Compound	Space group	Theory	Result
potassium tantalum chloride K2TaCl6	Fm-3m	r²SCAN+rVV10	number of electrons in occupied 3p states per K atom 6.0; centre of gravity of the occupied K 3p states with respect to the top of the valence band -14.68 eV; number of electrons in occupied 5d states per Ta atom 3.4; number of electrons in occupied 3p states per Cl atom 5.5; centre of gravity of the occupied Cl 3p states with respect to the top of the valence band -4.65 eV
La-Pt-Ga-Al compound La2Pt4GaAl	P-3m1	r2SCAN meta-GGA	number of electrons in occupied 5d states per La atom 2.0; occupied La 5d band center relative to the Fermi level -2.95 eV; number of electrons in occupied 4f states per La atom 0.2; occupied La 4f band center relative to the Fermi level -2.40 eV; number of electrons in occupied 5d states per Pt atom 9.0; occupied Pt 5d band center relative to the Fermi level -3.52 eV
KNaTl2O2	Cm	r2SCAN meta-GGA	number of electrons in occupied 2p states per O atom 5.0; centre of gravity of the occupied O 2p states with respect to the top of the valence band -1.96 eV
yttrium sulfide Y2S	P-3m1	r²SCAN+rVV10	number of electrons in occupied 4d states per Y atom 2.1; occupied Y 4d band center relative to the Fermi level -2.39 eV; number of electrons in occupied 3p states per S atom 4.6; occupied S 3p band center relative to the Fermi level -5.46 eV
lutetium gold silicide LuAuSi	P-6m2	r2SCAN meta-GGA	number of electrons in occupied 5d states per Lu atom 2.3; occupied Lu 5d band center relative to the Fermi level -3.79 eV; number of electrons in occupied 4f states per Lu atom 14; occupied Lu 4f band center relative to the Fermi level -5.66 eV; number of electrons in occupied 5d states per Au atom 9.5; occupied Au 5d band center relative to the Fermi level -6.30 eV
Ta-Mo-Fe compound Ta3MoFe2	P4/mmm	r2SCAN meta-GGA	number of electrons in occupied 5d states per Ta atom 4.0; occupied Ta 5d band center relative to the Fermi level -2.61 eV; number of electrons in occupied 4d states per Mo atom 5.4; occupied Mo 4d band center relative to the Fermi level -2.28 eV; number of electrons in occupied 3d states per Fe atom 6.8; occupied Fe 3d band center relative to the Fermi level -2.12 eV
Ru-Ir compound Ru2Ir	Pnma	r2SCAN meta-GGA	number of electrons in occupied 4d states per Ru atom 7.2; occupied Ru 4d band center relative to the Fermi level -3.45 eV; number of electrons in occupied 5d states per Ir atom 7.8; occupied Ir 5d band center relative to the Fermi level -4.11 eV
C14H16N2O	P-1	r²SCAN+rVV10	number of electrons in occupied 2p states per N atom 3.6; centre of gravity of the occupied N 2p states with respect to the top of the valence band -4.60 eV
calcium silver sulfide Ca6Ag2S	P2_1/c	r2SCAN meta-GGA	number of electrons in occupied 4d states per Ag atom 9.9; occupied Ag 4d band center relative to the Fermi level -5.06 eV; number of electrons in occupied 3p states per S atom 5.5; occupied S 3p band center relative to the Fermi level -4.54 eV
manganese antimonide MnSb	Pmma	r2SCAN meta-GGA	number of electrons in occupied 3d states per Mn atom 5.6; occupied Mn 3d band center relative to the Fermi level -3.29 eV; number of electrons in occupied 5s states per Sb atom 1.8; occupied Sb 5s band center relative to the Fermi level -9.47 eV; number of electrons in occupied 5p states per Sb atom 3.7; occupied Sb 5p band center relative to the Fermi level -3.09 eV
zinc arsenide ZnAs2	P4_32_12	r2SCAN meta-GGA	number of electrons in occupied 3d states per Zn atom 10; centre of gravity of the occupied Zn 3d states with respect to the top of the valence band -6.78 eV; number of electrons in occupied 4s states per As atom 1.7; centre of gravity of the occupied As 4s states with respect to the top of the valence band -10.79 eV; number of electrons in occupied 4p states per As atom 3.8; centre of gravity of the occupied As 4p states with respect to the top of the valence band -2.95 eV
Ag-Zn compound Ag4Zn3	P6/mmm	r2SCAN meta-GGA	number of electrons in occupied 4d states per Ag atom 9.9; occupied Ag 4d band center relative to the Fermi level -4.80 eV; number of electrons in occupied 3d states per Zn atom 10; occupied Zn 3d band center relative to the Fermi level -7.81 eV
Ca-Pd-Al compound Ca3Pd5Al2	P4/mbm	r2SCAN meta-GGA	number of electrons in occupied 4d states per Pd atom 9.5; occupied Pd 4d band center relative to the Fermi level -3.25 eV; number of electrons in occupied 3p states per Al atom 2.3; occupied Al 3p band center relative to the Fermi level -3.23 eV
cesium thallium oxide Cs4Tl2O	R-3m	r2SCAN meta-GGA	number of electrons in occupied 2p states per O atom 5.4; occupied O 2p band center relative to the Fermi level -1.99 eV
Gd2SiO4(CO3)	P-1	r2SCAN meta-GGA	number of electrons in occupied 2p states per C atom 1.4; centre of gravity of the occupied C 2p states with respect to the top of the valence band -6.11 eV; number of electrons in occupied 2p states per O atom 4.9; centre of gravity of the occupied O 2p states with respect to the top of the valence band -2.70 eV
Sc-Fe-Os compound ScFeOs	Imma	r2SCAN meta-GGA	number of electrons in occupied 3d states per Sc atom 1.9; occupied Sc 3d band center relative to the Fermi level -2.10 eV; number of electrons in occupied 3d states per Fe atom 6.7; occupied Fe 3d band center relative to the Fermi level -2.82 eV; number of electrons in occupied 5d states per Os atom 7.1; occupied Os 5d band center relative to the Fermi level -3.07 eV
Y2Ag2GeSi	P-6m2	r2SCAN meta-GGA	number of electrons in occupied 4d states per Y atom 2.0; occupied Y 4d band center relative to the Fermi level -2.71 eV; number of electrons in occupied 4d states per Ag atom 9.7; occupied Ag 4d band center relative to the Fermi level -5.77 eV; number of electrons in occupied 4s states per Ge atom 1.4; occupied Ge 4s band center relative to the Fermi level -9.05 eV
Zr-Cu-Au-Al compound Zr3CuAu2Al3	P-62m	r2SCAN meta-GGA	number of electrons in occupied 4d states per Zr atom 3.1; occupied Zr 4d band center relative to the Fermi level -2.39 eV; number of electrons in occupied 3d states per Cu atom 9.6; occupied Cu 3d band center relative to the Fermi level -4.27 eV; number of electrons in occupied 5d states per Au atom 9.4; occupied Au 5d band center relative to the Fermi level -5.88 eV
Li2CaThS4	P2/m	r2SCAN meta-GGA	number of electrons in occupied 6d states per Th atom 2.3; number of electrons in occupied 5f states per Th atom 0.7; centre of gravity of the occupied Th 5f states with respect to the top of the valence band -1.10 eV; number of electrons in occupied 3p states per S atom 5.0; centre of gravity of the occupied S 3p states with respect to the top of the valence band -1.49 eV
C10H9Cl2N3O5	P-1	r²SCAN+rVV10	number of electrons in occupied 2p states per C atom 2.3; centre of gravity of the occupied C 2p states with respect to the top of the valence band -6.09 eV; number of electrons in occupied 1s states per H atom 0.5; centre of gravity of the occupied H 1s states with respect to the top of the valence band -7.44 eV; number of electrons in occupied 2p states per O atom 4.7; centre of gravity of the occupied O 2p states with respect to the top of the valence band -4.30 eV
cesium strontium uranium chloride CsSrUCl6	P-31c	r²SCAN+U	number of electrons in occupied 5p states per Cs atom 6.0; centre of gravity of the occupied Cs 5p states with respect to the top of the valence band -8.85 eV; number of electrons in occupied 6d states per U atom 1.6; number of electrons in occupied 5f states per U atom 3.2; centre of gravity of the occupied U 5f states with respect to the top of the valence band -0.05 eV; number of electrons in occupied 3p states per Cl atom 5.6
strontium magnesium cobalt oxide SrMg14CoO16	Pmmm	r²SCAN+U	number of electrons in occupied 3d states per Co atom 7.2; centre of gravity of the occupied Co 3d states with respect to the top of the valence band -2.49 eV; number of electrons in occupied 2p states per O atom 5.5; centre of gravity of the occupied O 2p states with respect to the top of the valence band -3.05 eV
La-Ni-Zn compound La3NiZn2	Pnma	r2SCAN meta-GGA	number of electrons in occupied 3d states per Zn atom 9.9; occupied Zn 3d band center relative to the Fermi level -7.19 eV
La-Au-In compound La2AuIn8	P4/mmm	r2SCAN meta-GGA	number of electrons in occupied 5d states per La atom 2.5; occupied La 5d band center relative to the Fermi level -2.33 eV; number of electrons in occupied 4f states per La atom 0.2; occupied La 4f band center relative to the Fermi level -1.14 eV; number of electrons in occupied 5d states per Au atom 9.5; occupied Au 5d band center relative to the Fermi level -5.50 eV